First-principles data

crystal & symmetry & system & theory & near-Fermi-level density of states (DOS, window half-width ≈ 0.2 eV) [states/eV per atom] \\
\hline
Sn4Ge3 (001) surface & C2/m & 18.5 Å film & GGA-PBEsol & 0.480 \\